[r2SCAN meta-GGA] FePdW₂ (space group P1̄): density = 14.84 g/cm³, energy above competing phases = 42 meV/atom, cohesive energy = 6.20 eV/atom, states at Fermi level = 0.51 per eV per atom
[r2SCAN meta-GGA] Ca2TiSe4 (space group P1): density = 4.14 g/cm³, energy above competing phases = 47 meV/atom, cohesive energy = 4.55 eV/atom, states at Fermi level = 0.12 per eV per atom
[r2SCAN meta-GGA] rock-salt BaO (space group Fm-3m): density = 5.98 g/cm³, energy above competing phases = -511 meV/atom, cohesive energy = 5.20 eV/atom; vs expt.: density 6.001 g/cm³ (rock salt, 296 K, X-ray density), cohesive energy 235 kcal/mol, or 5.1 eV per atom (six-coordinate structure)
[r2SCAN+rVV10] Ni₂Pd (space group P3̄m1): density = 10.23 g/cm³, cohesive energy = 4.68 eV/atom, states at Fermi level = 1.231 per eV per atom